Computed values

Crystal & System & Method & Remark & Stable charge with the Fermi level at the VBM of Si [e] & Stable charge with the Fermi level at the CBM of Si [e] \\
\hline
N on Si's site near the interface of SiO2 on Si(001) (model 3) & 3.9 Å into the Si from interface 1 & HISS & one site in one model; shallow levels aren't counted & 1 & -1 \\
interstitial H near the interfaces of Hf0.5Zr0.5O2 over SiO2 on Si(001) & 0.6 Å into a-SiO2 from interface 2 (first SiO2-Hf0.5Zr0.5O2 interface), bonded to 1 O for q = +1, to 1 Hf for q = -1 & HISS & one site in one model; shallow levels aren't counted; its depth differs with its charge & 1 & -1 \\
silicon vacancy (V_Si) in the vicinity of the Si(001)-Si2N2O interface & 0.9 Å into the Si from interface 2, at a site bonded to 1 N + 1 O + 2 Si & DFT-r2SCAN & one site in one model; shallow levels aren't counted; the carrier is trapped on other atoms nearby; a broken-symmetry spin state & 0.00 & -1 \\
O vacancy decorated with 2 H atoms in the interfacial region of HfSiO4 on Si(001) & 0.4 Å deep in a-HfSiO4 from interface 1 (top (001) surface of Si) & TASK & one site in one model; shallow levels aren't counted; the passivant doesn't stay bonded at the defect; its depth differs with its charge & 2 & 0.00 \\
O vacancy near the interface in ZrO2/SiO2/Si(001) & in amorphous ZrO2, 2.8 Å away from interface 3, which is the second interface between SiO2 and ZrO2, with 4 bonds to Zr & DFT-r2SCAN & one site in one model; shallow levels aren't counted & 1 & 0.00 \\
N on Si's site near the interface of HfO2 on Si(001) & 2.1 Å into the Si from interface 1, the upper (001) face of Si against HfO2 & TASK & one site in one model; shallow levels aren't counted; includes a wider rearrangement of the stack; its depth differs with its charge & 1 & -1 \\
silicon vacancy (V_Si) in the vicinity of the Si(001)-Si3N4 interface & z = 1.2 Å into Si, with z = 0 at interface 1 & DFT-HSE06 & one site in one model; shallow levels aren't counted; includes a wider rearrangement of the stack; the carrier is trapped on other atoms nearby; its rebonding leaves an atom further out short of a bond & 0.00 & -2 \\